Calculated properties

| formula | symmetry | case | theory | remark | result |
|---|---|---|---|---|---|
| a-InGaZnO (In:Ga:Zn = 3:2:1) | - | O atom (bonded to 2 In, 1 Ga and 1 Zn; 3.86 Å from the defect) at interstitial H (charge +1; as a hydroxyl; nearest metals Ga at 2.4 Å, Ga at 2.6 Å, Ga at 2.6 Å, In at 2.6 Å and In at 2.9 Å) | r2SCAN | not checked against measurements; a learned potential made the glass; without the cell's charged background, about 0.2 eV higher per unit of positive charge; with the core hole its sign may differ | O 1s binding energy shift in the initial-state approximation, relative to the O mean in the pristine film 0.25 eV; ΔEB(O 1s, initial state) with respect to the same site in the defect-free cell 0.26 eV |
| SiH3 adsorbed on Si-terminated IrSi(011) (axes b < a < c) precovered with 2.5 CH2CHCH2 per nm² | - | A = 1.57 nm² | rev-vdW-DF2 | - | minimum bond length from adsorbed-species silicon to surface iridium 2.34 Å; minimum bond length from adsorbed-species hydrogen to surface iridium 1.72 Å; longest Si-H bond length in the adsorbate 1.78 Å |
| amorphous oxide of Ga and Zn in the atomic ratio 1:5 | - | Zn atom (bonded to 4 O; 3.95 Å from the defect) at interstitial H (charge -1; as a hydroxyl; nearest metals Zn at 2.2 Å, Zn at 2.3 Å, Zn at 2.3 Å, Zn at 2.4 Å and Zn at 2.5 Å) | LAK on r2SCAN geometries | such values missed their lab check; a learned potential made the glass; it may ionize in a larger cell; metals trap two of the electrons, and in HSE06 such forms are almost never as stable as charge +1 | ⁶⁷Zn NMR quadrupolar coupling parameter C_Q 21.6 MHz |
| orthorhombic SrBi2Ta2O9 | Cmc21, no. 36 | Ir_Sr center | HSE06 | - | shortest Ir–O bond length, q = -1 2.04 Å; distance of the Ir atom from the lattice site, charge -1 1.09 Å |